Calculated properties

Ga3InN4 (space group P-6m2, #187), lattice parameters set to InAl3N4 values by DFT-r2SCAN -> CBM effective mass 0.17 m₀
Ni2PdPtFe4 (space group Pmm2, #25) by DFT-PBEsol -> V/N 12.1 Å3/atom
Cr2PbGeO6 (space group P4mm, #99) by rev-vdW-DF2 -> V/N 12.5 Å3/atom
γ-MoC (space group P-6m2) by DFT-r2SCAN -> DOS within ~0.2 eV of EF 0.199 states/eV per atom, mean magnitude of the group velocity on the Fermi surface 5.772 10⁵ m/s
cadmium iodide, two-dimensional crystal, +1.5% in-plane biaxial strain by DFT-HSE06 -> calculated min. direct gap 3.753 eV
bcc lanthanum by DFT-PBEsol -> ρ 6.603 g/cm^3, mean nearest-neighbour distance 3.567 Å, lattice parameter a 4.119 Å, shortest interatomic distance involving La 3.567 Å [expt.: density 5.98 g/cm³ (bcc, high-temperature phase), a = 4.26 Å (γ (bcc), above 865 °C)]
TiVMnNi (space group P4mm) by PET-OMat-S (machine-learned potential) -> c44 55.56 GPa, Poisson's ratio (Hill) 0.357, polycrystalline P-wave velocity 6.055 km/s, aggregate shear-wave velocity VS 2.855 km/s, θD from elastic constants 410.1 K
Ru11Rh (space group Amm2) by PET-OMat-S (machine-learned potential) -> min. optical phonon freq. at Γ (imag. as negative) 120.9 cm-1